Simulation summary

Q: What does r2SCAN+D4 give for monoclinic C<sub>8</sub>H<sub>7</sub>NS<sub>2</sub> in P2<sub>1</sub>, monoclinic?
A: The E<sub>f</sub> is -0.01 eV/atom.

Task: estimate the r²SCAN result for tetragonal Tl<sub>2</sub>NbSCl<sub>5</sub> in I4mm, tetragonal.
Answer: E<sub>f</sub> -1.33 eV/atom